DFT results

With r2SCAN, we obtain for Mg2ZnO3 (I4/mmm) (at 8 GPa) a mean lattice thermal conductivity at 300 K of 30.47 W/(m K), a lattice thermal conductivity across the c axis at 300 K of 34.69 W/(m K) and a mean lattice thermal conductivity at 300 K with a single isotope of each element of 31.90 W/(m K). With HSE06, we obtain for Zr2Si (I4/mcm) a density of states within about 0.2 eV of the Fermi level of 0.382 states/eV per atom. Calculations on Eu2PdPtGe6 (Amm2) with MACE-MPA-0 (machine-learned potential) (remark: without LO-TO splitting) yield a highest zone-center phonon of 218 cm-1. Calculations on the Sr-Mg-Pd-Ga compound SrMgPd$_2$Ga (#119) with r2SCAN (remark: doubtful: the k-mesh, or the interpolation on it, may be too coarse) yield a lattice constant a of 4.258 Å and a lattice constant c of 11.51 Å. With CHGNet 0.3.0 (machine-learned potential), we obtain for nickel copper nitride (NiCuN) (#129) (P = 12 GPa) (remark: without LO-TO splitting) a highest zone-center phonon of 529 cm-1. With r2SCAN, we obtain for HgCd3Te4 (I-42m) (remark: without LO-TO splitting) a highest zone-center phonon of 151 cm-1. With SevenNet-l3i5 (machine-learned potential), we obtain for ordered Ba$_{0.5}$Ca$_{0.5}$HgAl (#164) a shear modulus (Hill average) of 14.30 GPa, a Young's modulus (Hill average) of 38.13 GPa, an elastic constant C11 of 70.51 GPa, an elastic constant C12 of 35.47 GPa, an elastic constant C13 of 25.89 GPa and an elastic constant C33 of 42.93 GPa. Calculations on Mg2BN2I (C2/c) with r2SCAN yield a hole mass (harmonic mean over directions) of 1.365 m_e. Calculations on YCoAl5 (P4/mmm) (+3% uniaxial strain along [100], other dimensions held) with HSE06 yield a lowest optical phonon at the zone centre (negative if imaginary) of 147.3 cm⁻¹. With PET-MAD-S 1.6 (machine-learned potential), we obtain for Cs$_2$GeS$_3$ (#12) a bulk modulus of 16 GPa. Calculations on PbZn3Se2STe (Cm) with r2SCAN yield an electron effective mass of 0.26 m_e. Calculations on pyrite PtN$_2$ (under uniaxial strain of +1.5% in the [001] direction) with HSE06 yield a calculated smallest direct gap of 2.493 eV. Calculations on In$_2$CuAsSe$_2$ (#119) (under biaxial strain of -1.5% in the (001) plane) with B1WC yield a calculated smallest direct gap of 0.393 eV. With PBEsol, we obtain for magnesium gallium bismuth oxide (Mg$_2$GaBiO$_6$) (#146) (-4.5% equibiaxial strain in (10$\bar{1}$0), other strain components zero) a calculated smallest direct gap of 1.847 eV. Calculations on tantalum ruthenium nitride (TaRuN) (#129) with mBEEF yield a density of states within about 0.4 eV of the Fermi level of 0.504 states/eV per atom. Calculations on copper zirconium germanide (CuZrGe) (#139) with PBEsol yield a bulk modulus of 146 GPa.